Calculated properties

According to GGA-PBEsol, 4H-SrMnO3 in P63/mmc (+2.4% uniaxial strain along [1-100]) (remark: not the ground state) has an average transverse strain of -0.541 %.
According to GGA-PBE, tetragonal Cu2 Ni1 Zn1 in P4/mmm (+0.8% uniaxial deformation along [110]) has an average transverse strain of -0.239 %.
According to GGA-PBE, tetragonal Br1 Cl1 Li6 O2 in P4/mmm (+3.6% uniaxial deformation along [001]) has an average transverse strain of -0.912 %.
At the GGA-PBE level, tetragonal Cl2 Mg1 Na4 Te2 in I4/mmm (-0.75% uniaxial deformation along [110]) shows an average transverse strain of 0.236 %.